DFT results

HfO2: polar orthorhombic HfO2 with 5 H added, in charge state +1, structure 84aa35 by r2SCAN meta-GGA => energy relative to the starting structure -0.08 eV
BaPt intermetallic [Cmcm, #63] by DFT (PBE) => calculated density 9.17 g cm⁻³, E_coh per atom 4.46 eV per atom, N(E_F) 0.13 per eV per atom
Li2NiSi3 [P63/mmc] by r2SCAN meta-GGA => net spin moment 0.00 μB/atom
CsPt2P2 (cesium platinum phosphide) [I4/mmm, #139], (101) surface by DFT (PBE) (remark: perhaps lowered by a distortion) => surface energy γ 0.13 J m⁻²
(110)-oriented L21 LuAu2In surface by r2SCAN meta-GGA => workfunction 4.15 eV
ZrAsTe [Immm, #71] by r2SCAN+rVV10 => formation energy -1.04 eV per atom
PdTa2Se6 (palladium tantalum selenide) [C2/m, #12] by r2SCAN+rVV10 => formation energy -0.79 eV per atom
LaAuSi [P63/mmc] by DFT (PBE) => atomic volume 23.6 Å³/atom
K2PtAs2 (potassium platinum arsenide) [Cmcm, #63] by HSE06 hybrid DFT => calculated minimum direct energy gap 0.97 eV
(130)-oriented Nb3GeN surface [Cmcm, #63] by RPBE (remark: on (130), nearest to Nb) => dissociative adsorption barrier of gas-phase N2 (RPBE) 1.20 eV, RPBE energy barrier for N2 dissociation from the molecularly adsorbed state 1.50 eV, N2 dissociation TS energy (RPBE) 1.20 eV, E_ads(dissociated N2, adjacent fragments, RPBE) -1.16 eV
Na2BaCe2As4 (sodium barium cerium arsenide) [R-3m, #166] by r2SCAN+rVV10 => atomic volume 27.7 Å³/atom
HoNi2Ge2 (holmium nickel germanide) [I4/mmm, #139] by r2SCAN meta-GGA => atomic volume 15.7 Å³/atom